Calculations on HfPd$_{5}$ (F$\bar{4}$3m) (10 GPa) with MS2 yield a DOS near E$_{F}$ (about ±0.2 eV) of 0.599 states/eV per atom.
Calculations on BaWO$_{3}$ (Pm$\bar{3}$m) with r2SCAN meta-GGA yield a DOS near E$_{F}$ (about ±0.2 eV) of 0.340 states/eV per atom, a Voigt–Reuss–Hill shear modulus of 99.95 GPa, a polycrystalline Young's modulus (Hill) of 258.0 GPa, a c$_{11}$ of 380.6 GPa, a c$_{12}$ of 118.1 GPa and a c$_{44}$ of 83.19 GPa.